First-principles data

Within WC, rhombohedral CdInAlO$_4$ [R3m, No. 160] is found to have an average electron effective mass of 0.20 m₀.
rutile tin(IV) oxide [P4$_2$/mnm, No. 136] was studied in HSE, where its calculated smallest direct gap equals 2.341 eV. Experiment gives SnO2 (P42/mnm) a band gap of 3.7 eV (n-type).
Within HSE06@PBE, monoclinic MoSeTe [Pm, No. 6] (uniaxial strain ∥ [001]: +1%) is found to have a calculated smallest direct gap of 1.237 eV.
cubic ditantalum silicide [Fm-3m, No. 225] was studied in GGA-PBE, where its density of states N(E) averaged over approximately E$_F$ ± 0.2 eV equals 0.659 states/eV per atom, its average electron speed at the Fermi level equals 5.525 10⁵ m/s, its G$_{VRH}$ equals 31.41 GPa and its E$_{VRH}$ equals 88.83 GPa.